First-principles data

crystal & space group & case & functional & remark & net spin moment of the cell [μB] & largest spin moment on one atom [μB] \\
\hline
PbSb2Te4 & - & Al_Pb in a sheet, 1 out of 4 & MS2 & doubtful: the moment doesn't fit the electron count, so bands are partly filled on this k-mesh & 0.802 & 0.094 \\
LiAlS2 & P3m1 & neutral Al vacancy, 36-atom cell & WC & - & 1 & 0.451 \\